Simulation summary

## BaCa2S4Sr in Imma
r²SCAN+rVV10 results
shortest Ca–S distance: 2.86 Å
shortest Sr–S distance: 3.03 Å
shortest Ba–S distance: 3.08 Å

## As4CdGa4S in R3m, Fe_Ga, 3a site at x = 0, y = 0, z = 0.6, growth conditions giving the lowest defect formation energy
r²SCAN with HSE06 band edges results
defect formation energy of the +1 charge state for EF at the valence band edge: 1.73 eV
defect formation energy of the 0 charge state for EF at the valence band edge: 0.74 eV
defect formation energy of the -1 charge state for EF at the valence band edge: 1.26 eV
defect formation energy of the -2 charge state for EF at the valence band edge: 2.87 eV

## Ba2In2O5 in Ima2, V_Ba
r²SCAN with HSE06 band edges results
remark: further charges may be stable
(−/2−) level relative to the valence band maximum: 0.63 eV
(−/2−) level's depth below the conduction band minimum: 1.55 eV

## PtAs2 in Pa-3, P on As's site, in the growth that favours it most
r²SCAN with HSE06 band edges results
defect formation energy of the 0 charge state for EF at the valence band edge: 0.17 eV